DFT results

## monoclinic SrBa₂Cs₂O₄ (C2/m)
HSE06 results
calculated VBM–CBM gap: 2.51 eV

## monoclinic TiB₃O₆ (C2/m)
HSE06 results
calculated VBM–CBM gap: 3.06 eV

## monoclinic BeSi₄O₉ (C2)
HSE06 results
calculated VBM–CBM gap: 7.68 eV

## BaV2O6 (Pbcn)
r2SCAN results
calculated VBM–CBM gap: 2.70 eV

## cubic CdSe (Pa3̄)
DD-r2SCANH with spin-orbit coupling results
calculated VBM–CBM gap: 0.93 eV
measured: CdSe (wurtzite, P63mc): band gap = 1.73 eV

## trigonal Mo₂WS₁₄ (P312)
HSE06+D3 results
calculated VBM–CBM gap: 2.39 eV

## triclinic GaO₂H₂F (P1̄)
HSE06 results
calculated VBM–CBM gap: 5.93 eV

## MnAg5Sb2 (Pmm2)
r2SCAN results
calculated VBM–CBM gap: 0.00 eV